{"compound": "clean monoclinic HfO2(001) slab", "system": "surface Hf atom (bonded to 5 O, and to Cl of the adsorbate; 0.6 Å below the adsorbate-free surface's top heavy atom) beside intact adsorbed HfCl4, adsorption density 0.95 nm⁻²", "method": "PBEsol ΔSCF on r2SCAN+rVV10 geometries", "remark": "its lab check passed, but had no case like this; the surface is metastable, as it has a lower form; partly dissociated, with a bond stretched by over 18%; a bond of the surface opens; less sure for a transition metal in a compound", "Hf 4f7/2 binding energy shift relative to the substrate peak [eV]": 0.21}